amorphous Ta2O5 slab terminated with OH at an areal density of 4.7 nm⁻², etch step *Ta + *OH + HF(g) + NH3(g) → *Ta-F + H2O(g) + NH3(g) (HF turning OH into H2O, with NH3 as the proton's relay), at a site with one Ta that starts bonded to O at 1.88, O at 1.89, O at 1.90, O at 1.91 and O at 2.05 Å, 1.27 nm² cell; rev-vdW-DF2//r2SCAN+rVV10 (remark: not checked against measurements; a better way to the gas may need less; one patch of a glass that a learned potential made; the surface is metastable, as it has a lower form); E_des (both gaseous products together) 1.48 eV